First-principles data

Compound & Space group & System & Method & Density of states within about 0.2 eV of the Fermi energy [states/eV per atom] & VRH shear modulus G [GPa] & Hill Young's modulus EH [GPa] & Stiffness matrix element C11 [GPa] & Stiffness matrix element C12 [GPa] & Stiffness matrix element C13 [GPa] \\
\hline
Ga2PtNiN & P4/mmm, #123 & at 10 gigapascals & r²SCAN & 0.346 & 27.68 & 79.64 & 244.7 & 201.8 & 162.5 \\